Computed values

With r²SCAN+rVV10, we obtain for CsSrCdBr5 in C2/c an effective mass of electrons in the [10−1] direction of 0.50 m0 and an electron effective mass perpendicular to that direction of 0.44 m0.

With r2SCAN, we obtain for tetragonal SnTaV in I4mm a plasma energy ħω_p of 3.63 eV, an rms electron group velocity at EF of 4.89 ×10⁵ m/s, an interconnect figure of merit ρλ of 19.0 ×10⁻¹⁶ Ω m², a minimum unscreened plasma frequency of 3.50 eV, a largest principal plasma frequency of 3.87 eV and a ρλ product along the best axis of 17.4 ×10⁻¹⁶ Ω m².

With r2SCAN, we obtain for suolunite (Ca2Si2O5(OH)2·H2O) an electron occupation of the 1s subshell per hydrogen atom of 0.4, a normalized first moment of the occupied H 1s projected density of states about the VBM of -6.22 eV, an electron occupation of the 3p subshell per silicon atom of 0.9, a normalized first moment of the occupied Si 3p projected density of states about the VBM of -3.86 eV, an electron occupation of the 2p subshell per oxygen atom of 5.2 and a normalized first moment of the occupied O 2p projected density of states about the VBM of -2.32 eV.

Calculations on orthorhombic N2OSrW in Pca2_1 with r²SCAN with spin–orbit coupling yield a VB spin splitting of 0.00 meV, a spin splitting of the conduction band of 66 meV and a spin-splitting parameter α of the conduction band of 0.41 eV Å.

With r2SCAN, we obtain for orthorhombic B4Mn2Nb in Immm a ρλ along the worst axis of 17.3 ×10⁻¹⁶ Ω m² and a transport spin polarization Pt of -7 %.

Calculations on monoclinic Ba2CaO6W in C2/m with r²SCAN with spin–orbit coupling yield a VB spin splitting of 0.00 meV, a spin-splitting parameter α of the valence band of 0.00 eV Å, a spin splitting of the conduction band of 0.00 meV and a spin-splitting parameter α of the conduction band of 0.00 eV Å.

With r²SCAN+rVV10, we obtain for trigonal AuSb4Te7 in P-3m1 a cell volume per atom of 31.0 A^3/atom.

With r²SCAN+rVV10 shifted to the HSE06 gap, we obtain for monoclinic C6H7N3 in P2_1/c a direct optical absorption onset E_onset at 1 μm⁻¹ of 4.33 eV, a calculated E_onset − Eg of 0.11 eV, a direct optical absorption onset E_onset at 10 μm⁻¹ of 4.47 eV, an absorption coefficient at 589 nm from direct transitions of 0.00 per μm and a limiting efficiency of a 0.5-micrometre-thick solar cell based on the direct absorption spectrum of 0.0 %.